Simulation summary

Calculations on the reaction ZrBr2* + F* + HBr(g) → ZrBr3* + HF(g) at a top Zr atom (originally bonded to 6 F) on β-ZrF4(-111) (1.80 nm² cell) with r2SCAN+rVV10 (remark: not checked against measurements; a state may be metastable) yield a reaction energy of ligand uptake of 0.49 eV.
With RPBE + harmonic transition-state theory on rescaled rev-vdW-DF2 geometries and vibrations, we obtain for carbon outdiffusion at the niobium (110) surface (1.6 C/nm², most stable site at 2.15–4.3 Å depth → most stable site at depth ≤ 2.15 Å) a rate constant at 200 °C expressed as log₁₀(k/s⁻¹) of -5.0, a rate constant at 300 °C expressed as log₁₀(k/s⁻¹) of -1.8 and a rate constant at 400 °C expressed as log₁₀(k/s⁻¹) of 0.4.
With scalar-relativistic ωB97M-V, we obtain for a single gas-phase pair of neutral N and K atoms (lowest-energy electronic solution found, vs. two non-interacting atoms) (remark: not checked against measurements) an interaction energy at a separation of 0.1 Å of 9893.2 eV, an interaction energy at a separation of 0.125 Å of 6955.8 eV, an interaction energy at a separation of 0.15 Å of 5144.4 eV, an interaction energy at a separation of 0.2 Å of 3064.3 eV, an interaction energy at a separation of 0.25 Å of 1941.2 eV and an interaction energy at a separation of 0.3 Å of 1288.4 eV.
With r²SCAN, we obtain for an O atom (bonded to 1 In, 1 Ga and 1 Zn; 3.75 Å from the defect) at interstitial H (charge -1; as a hydroxyl; nearest metals Zn at 2.4 Å, Zn at 2.5 Å, Zn at 2.6 Å, In at 2.6 Å and Ga at 2.8 Å) in am-InGaZnO$_{4}$ (remark: not checked against measurements; a learned potential made the glass; it may ionize in a larger cell; metals trap two of the electrons, and in HSE06 such forms are almost never as stable as charge +1; without the cell's charged background, about 0.2 eV higher per unit of positive charge; with the core hole its sign may differ) an initial-state chemical shift of the O 1s binding energy from its mean in the defect-free film of -0.25 eV and an initial-state O 1s core-level binding energy shift relative to the same atom in the defect-free structure of -0.07 eV.
With TASK on r2SCAN geometries, we obtain for β-Ga$_{2}$O$_{3}$ (space group C2/m) doped with 3.2×10²¹ cm⁻³ Nb (8.33% substitution on the Ga sublattice) (periodically repeated neutral dopants, site with 6 O neighbors and point symmetry m, r2SCAN lattice constants of the pristine host, no SOC) (remark: the same calculation in HSE06 missed its lab check; dopant states pin the Fermi level, so the carrier count is an estimate) a calculated bandgap shift upon doping, measured between the host-like band edges of 0.320 eV.
With ωB97X-D3(BJ), we obtain for gaseous SnCl3(OSiH3)⁺ (doublet, cation of: trichloro(siloxo)tin) (remark: the ion is at best metastable) a charge on the Sn atom from Hirshfeld population analysis (HPA) of 0.70 e, a lowest Cl Hirshfeld atomic charge of -0.06 e, a maximum Hirshfeld partial charge among the Cl atoms of -0.04 e, a Hirshfeld charge on the siloxo ligand of 0.45 e, a Hirshfeld spin population on the Sn atom of 0.01 and a lowest Hirshfeld spin population (N$_{α}$ − N$_{β}$) on one Cl atom of 0.00.
With r²SCAN, we obtain for Si substituting for Cu at the (211) twin boundary in θ-CuAl2 (substituting for Cu 2.8 Å from the boundary plane, one solute atom per 0.74 nm²) (remark: not checked against measurements) a segregation energy relative to a substitutional site in bulk CuAl$_{2}$ (negative = favorable segregation) of 0.28 eV.
Calculations on the ligand-exchange pathway from HfF$_{4}$ + AlH(CH$_{3}$)$_{2}$ to HfHF$_{3}$ + Al(CH$_{3}$)$_{2}$F in the gas phase with ωB97X-D3(BJ) yield an entropy of reaction at 298 K and 1 bar of 13.9 J/(mol K) and a zero-point energy correction to the reaction enthalpy of 1.2 kJ mol⁻¹.
With HSE06-D3(BJ) on r2SCAN+rVV10 geometries, we obtain for one oxygen atom on suspended graphene containing a single carbon vacancy (remark: r2SCAN+rVV10 missed the one such barrier measured; the top is no saddle, but the path's highest minimum; only between two bound sites, not for getting free; leaving the opening costs more; partly strain, at r2SCAN+rVV10's lattice constant) a barrier to cross the sheet from the site where it first adsorbs of 0.00 eV.
Calculations on the reaction Ru(C2H5)Cp(CO)2* → Ru(CH3CH)Cp(CO)2* + H* on Ru(0001) precovered with 1.9 (Cp) per nm² (1.59 nm² cell) with harmonic transition-state theory on RPBE//rev-vdW-DF2 (remark: may be too fast, as any rise to the separated fragments isn't counted) yield a log10 of the reactive uptake coefficient at 300 °C, excluding site blocking by the layer of -13.0.
Calculations on amorphous indium gallium zinc oxide with an atomic ratio of In:Ga:Zn = 5:1:6 (defect-free quenched configuration #2) with HSE06 ΔSCF on r2SCAN geometries (remark: such values missed their lab check; a learned potential made the glass) yield a change in the mean O 1s − In 3d binding energy difference relative to crystalline In$_{2}$O$_{3}$ of -0.09 eV, an avg. O 1s − Ga 2p BE separation shift (sample minus β-Ga$_{2}$O$_{3}$ crystal) of -0.26 eV and a change in the mean O 1s − Zn 2p binding energy difference relative to crystalline ZnO of -0.48 eV.
Calculations on the gas-phase reaction MoOCl4 + Si(OH)(OSiH3)3 → MoO(OSi(OSiH3)3)Cl3 + HCl (second reactant: a molecular model of a lone silanol; surface modeled: silica) with r2SCAN-D4//ωB97X-D3(BJ) (remark: not checked against measurements) yield an enthalpy of the singlet transition state relative to the separated reactants at 298 K of -2.0 kJ mol⁻¹.
With harmonic transition-state theory on RPBE//rev-vdW-DF2, we obtain for SiBr$_{2}$Cl_ads → SiBr$_{2}$_ads + Cl_ads on silicon-terminated Mo$_{3}$Si(110) a decadic logarithm of the forward rate coefficient in s⁻¹ at 200 °C of 8.1, a decadic logarithm of the forward rate coefficient in s⁻¹ at 300 °C of 8.9, a decadic logarithm of the forward rate coefficient in s⁻¹ at 400 °C of 9.5 and a log₁₀(k_−1/s⁻¹), reverse step, per site with θ = 1 for each reacting adsorbate, T = 300 °C of 10.2.
Calculations on an O atom (bonded to 5 Zn; to 4 Zn without the defect; 3.79 Å from the defect) at an O vacancy holding one H (charge -1; as H on metal; the missing O was bonded to 1 In and 3 Zn; nearest metals Zn at 1.5 Å, Zn at 1.8 Å, In at 2.0 Å, Zn at 2.5 Å and Zn at 3.1 Å) in amorphous indium-zinc oxide (1:3 In:Zn) with LAK on r2SCAN geometries (remark: such values missed their lab check; a learned potential made the glass; it may ionize in a larger cell; metals trap two of the electrons, and in HSE06 such forms are almost never as stable as charge +1) yield a C_Q(¹⁷O) of 1.90 MHz.
Calculations on Cr on In's site in bixbyite In2O3 [Ia-3] (on the In site with 6 O neighbours at a mean 2.18 Å, net spin 2 μB at charge +1 and 3 μB at charge 0, in a metastable form at charge +1) with r²SCAN (remark: such barriers missed their lab check, and real ones can be far lower) yield a classical activation energy for electron capture at charge +1, from the CC diagram of 0.01 eV.
With LDA + Kubo-Greenwood on PBEsol geometries, we obtain for Hf randomly substituted for Si in HfSi [Pnma] (6.2 defects per 100 lattice sites, i.e. 12% of the Si sublattice, static lattice, directionally averaged) (remark: not checked against measurements; spin-orbit coupling, which is left out, would probably raise it) a residual resistivity ρ$_{0}$ of 168 uOhm cm and a ratio of residual resistivity ρ$_{0}$ to defect content of 27 μΩ cm per % of sites.
With r2SCAN+rVV10, we obtain for a free-standing (011) film of 8 cation layers cut from monoclinic (P21/c) ZrO2 (with 3 HCl taken up on each face per 38 Å² cell) (remark: not checked against measurements) an effective coordination number in cation layer 1 from the surface, averaged over both faces of 6.6, an effective coordination number in cation layer 2 from the surface, averaged over both faces of 6.6, an effective coordination number in cation layer 3 from the surface, averaged over both faces of 6.6 and an effective coordination number in cation layer 4 from the surface, averaged over both faces of 6.7.
With ωB97M-V without VV10//ωB97X-D3(BJ), we obtain for gaseous ZnMe(OCH2CF3) (name: methyl(2,2,2-trifluoroethoxo)zinc) a dipole moment of 1.63 D.
With scalar-relativistic r2SCAN, we obtain for a single gas-phase pair of neutral K and Hg atoms (for the lowest-energy unrestricted determinant found) a N$_{α}$ − N$_{β}$ at R = 0.7 Å of 1, a N$_{α}$ − N$_{β}$ at R = 0.8 Å of 1, a N$_{α}$ − N$_{β}$ at R = 0.9 Å of 1, a N$_{α}$ − N$_{β}$ at R = 1 Å of 1, a N$_{α}$ − N$_{β}$ at R = 1.1 Å of 1 and a N$_{α}$ − N$_{β}$ at R = 1.2 Å of 1.
Calculations on a $\mathrm{Si_{i}}$ center in Mo$_{2}$N [I4$_{1}$/amd] with optB86b-vdW on r2SCAN geometries (remark: not checked against measurements; the host's order may not be its lowest; the perfect host can distort, which makes this less sure; a lower, rearranged form of the interstitial may be missing; a lower, disordered structure isn't counted) yield a solution energy of Si relative to bulk Si of 3.21 eV.
With r²SCAN, we obtain for an O vacancy near the interface of amorphous HfO2 on amorphous InGa3Zn2O8 (2.0 Å into the amorphous HfO2 from interface 2, total charge 0, reaction: the O vacancy + H2 → 2 H on its cations) (remark: one path at one site in one model; may include a change elsewhere in the stack; only H's modes are counted; not checked against measurements) a zero-point energy of the transition state minus that of the reactant state, with hydrogen of -0.081 eV, a zero-point energy contribution to the forward reaction barrier for deuterium of -0.058 eV, a ΔE$_{ZPE}$,rev (H) of -0.056 eV, a ΔZPE of the reverse barrier with deuterium of -0.040 eV, a zero-point energy correction to the reaction energy, with hydrogen of -0.025 eV and a ΔZPE of reaction for D of -0.018 eV.
Calculations on the reactant complex of the gas-phase ligand exchange Ni(CH2CHCH2)Cp + AlH(CH3)2 → NiHCp + Al(CH2CHCH2)(CH3)2 (singlet) with PW6B95-D3(BJ)//ωB97X-D3(BJ) (remark: not checked against measurements) yield a ΔH_298 with respect to the isolated reactants of -76.9 kJ mol⁻¹.
Calculations on a Ga atom (bonded to 4 O; 3.91 Å from the defect) at an O vacancy holding one H (charge -1; as H on metal; the missing O was bonded to 3 In; nearest metals In at 1.7 Å, In at 2.1 Å, In at 2.3 Å, Ga at 3.0 Å and Zn at 3.1 Å) in amorphous indium gallium zinc oxide with an atomic ratio of In:Ga:Zn = 4:2:3 with LAK on r2SCAN geometries (remark: such values missed their lab check; a learned potential made the glass; it may ionize in a larger cell; metals trap two of the electrons, and in HSE06 such forms are almost never as stable as charge +1) yield a C_Q(⁷¹Ga) of 20.7 MHz.
Calculations on an In atom (bonded to 6 O at 2.15 to 2.27 Å) in amorphous indium gallium zinc oxide with an atomic ratio of In:Ga:Zn = 4:1:1 (defect-free quenched configuration #3) with HSE06 on r2SCAN geometries (remark: such values missed their lab check, which had only other elements; a learned potential made the glass) yield a ¹¹⁵In quadrupolar coupling constant C_Q of 173 MHz.
Calculations on an O atom (bonded to 1 In, 1 Ga and 2 Zn; 3.93 Å from the defect) at interstitial H (charge +1; as a hydroxyl; nearest metals Zn at 2.4 Å, Ga at 2.5 Å, Zn at 2.7 Å, Zn at 2.7 Å and Zn at 2.7 Å) in amorphous indium gallium zinc oxide with an atomic ratio of In:Ga:Zn = 1:1:4 with r²SCAN (remark: not checked against measurements; a learned potential made the glass; includes a lasting rearrangement of the glass; without the cell's charged background, about 0.2 eV higher per unit of positive charge; with the core hole its sign may differ) yield an initial-state chemical shift of the O 1s binding energy from its mean in the defect-free film of -0.07 eV and an initial-state O 1s core-level binding energy shift relative to the same atom in the defect-free structure of 0.12 eV.
With ωB97X-D3(BJ), we obtain for gaseous GeCl2(OiPr) (name: dichloro(isopropoxo)germanium) a center-to-ligand d$_{min}$(Ge–Cl) of 2.145 Å, a maximum centre-to-ligand Ge–Cl distance of 2.164 Å, a R_Ge–O of 1.761 Å, a Cl–Ge–Cl angle of 109 degrees, a smallest angle between Ge–Cl and Ge–O bonds at the same Ge atom of 105 degrees and a maximum Cl–Ge–O valence angle of 108 degrees.
Calculations on F on N's site next to a vacancy of Ga in wurtzite GaN [P63mc] (charge +2, spin 3/2, about Cs symmetry, nucleus: N with 3 Ga at 1.93 to 1.94 Å, with the most spin, mean of 3 alike) with r2SCAN on HSE06 geometries (remark: a state with opposed spins is lower; the ground state is unsure) yield a ¹⁴N NQCC of 4.25 MHz and a N↑ − N↓ in the atom's Voronoi cell of 0.850 electrons.
Calculations on the ligand transfer O* + CCl4 → O-CCl3* + Cl*, which hands Cl to a top Al atom (originally bonded to 3 O) on clean α-Al$_{2}$O$_{3}$(0001) (in-plane supercell area: 1.37 nm2) with HSE06-D3(BJ)//r2SCAN+rVV10 (remark: not checked against measurements; the saddle may be that of another motion) yield an energy barrier from the adsorbed state of 0.63 eV, a transition-state energy relative to the separated reactants of -0.21 eV and a maximum energy climb along the reaction path, from any state to a later one of 0.63 eV.
Calculations on the gas-phase dissociative ionization e⁻ + SiH2=NH → SiHNH⁺ (rearranged) + H + 2 e⁻ (parent molecule: silanimine) with B2GP-PLYP-D3(BJ)//ωB97X-D3(BJ) (remark: not checked against measurements) yield a 0 K thermochemical threshold energy of 9.37 eV.
With harmonic transition-state theory on RPBE//rev-vdW-DF2, we obtain for the step in which adsorbed CH$_{3}$CHC(C)O and adsorbed O react to give adsorbed CH$_{2}$CHC(C)O and adsorbed OH on Mo(321) a log10(k$_{f}$/s⁻¹) at 200 °C, per site at unit coverages of 0.9, a log10(k$_{f}$/s⁻¹) at 300 °C, per site at unit coverages of 3.1, a log10(k$_{f}$/s⁻¹) at 400 °C, per site at unit coverages of 4.6 and a log₁₀(k_−1/s⁻¹), reverse step, per site with θ = 1 for each reacting adsorbate, T = 300 °C of 1.9.
With transition-state theory on HSE06-D3(BJ)//r2SCAN+rVV10, we obtain for MoO2Cl2 adsorbed on a full inhibitor layer of acetic acid (bound by AcOH + OH* → C2H3O2* + H2O; 0.7 per nm²) on methylated amorphous SiO2 (a model of SiOCH), with 2.8 Si-CH3 and 1.4 OH per nm² (1.45 nm² cell) (remark: not checked against measurements; one patch of a glass that a learned potential made; the slab may have a lower form; with estimated vibrations) a common logarithm of k$_{des}$ in s⁻¹ for the molecularly adsorbed species leaving intact at 250 °C of 11.5 and a common logarithm of k$_{des}$ in s⁻¹ for the molecularly adsorbed species leaving intact at 400 °C of 12.7.
With r2SCAN + transition-state theory with r2SCAN vibrations, we obtain for interstitial Ta in Ta2Si [I4/mcm] (remark: this method missed its lab check on diffusion in compounds; its lowest form is Ta on Si's site plus Si interstitial) a log10(D$_{defect}$,c / cm² s⁻¹) at 300 °C of -15.5.